{"formula": "Al2RhTa", "sg": "#123", "xc": "DFT (PBEsol)", "minimum optical phonon frequency ω_min at the Γ point (imaginary modes negative) [cm^-1]": 121.4}
{"formula": "HfTiV2N4", "sg": "R3m", "xc": "DFT (PBEsol)", "minimum optical phonon frequency ω_min at the Γ point (imaginary modes negative) [cm^-1]": 119.5}